Calculated properties

monoclinic ordered Hg₀.₄Zn₀.₆Se in No. 8, substitutional iron impurity at the zinc site (site 1 of 3), 1-in-9 replacement / GGA-PBEsol (remark: doubtful: the moment doesn't fit the electron count, so bands are partly filled on this k-mesh) / net spin moment of the cell: 4.222 μB / largest spin moment on one atom: 3.238 μB
KRhO2 in R-3m, N substituting for O, 25% N / LDA (VWN) (remark: doubtful: the moment doesn't fit the electron count, so bands are partly filled on this k-mesh) / net spin moment of the cell: 0.547 μB / largest spin moment on one atom: 0.257 μB